Calculated properties

β-TiLi2O3 by r2SCANh => net magnetization 0.00 μB/atom
SnLa2Se4 (space group I-42d, No. 122) by r2SCAN => net magnetization 0.00 μB/atom